Computed values

Y6TaNbO14 (C2/m) by DFT-PBE → shortest Y–X distance (X in the first shell) 2.201 angstrom, maximum distance from Y to its first-shell neighbors 2.625 angstrom
LaYAl₂O₆ (R32), +3.6% uniaxial strain along [11-20] by DFT-r2SCAN (remark: doubtful: the cells may differ in a second way, such as a distortion that only some of them made, so their differences needn't come from the stated change) → shortest Y–X distance (X in the first shell) 2.308 angstrom, maximum distance from Y to its first-shell neighbors 2.343 angstrom
YScSi₂O₇ (C2) by DFT-PBEsol → shortest Y–X distance (X in the first shell) 2.206 angstrom, maximum distance from Y to its first-shell neighbors 2.380 angstrom
YSc2N3 (C2/m) by DFT-PBE → shortest Y–X distance (X in the first shell) 2.378 angstrom, maximum distance from Y to its first-shell neighbors 2.381 angstrom
La3YO6 (Pm) by DFT-r2SCAN → shortest Y–X distance (X in the first shell) 2.238 angstrom, maximum distance from Y to its first-shell neighbors 2.256 angstrom
YInN₂ (C2/m) by DFT-PBEsol → shortest Y–X distance (X in the first shell) 2.336 angstrom, maximum distance from Y to its first-shell neighbors 2.461 angstrom
YLuTa₂O₈ (C2) by DFT-r2SCAN → shortest Y–X distance (X in the first shell) 2.289 angstrom, maximum distance from Y to its first-shell neighbors 2.448 angstrom
fergusonite YNbO₄ by DFT-PBEsol → shortest Y–X distance (X in the first shell) 2.294 angstrom, maximum distance from Y to its first-shell neighbors 2.403 angstrom